First-principles data

r2SCAN+rVV10 gives one Na atom on free-standing monolayer 1H-MoS<sub>2</sub> with one S vacancy in the top face, under 4% biaxial tensile strain (landing site when arriving from above) a minimum Na–S separation of 3.10 Å.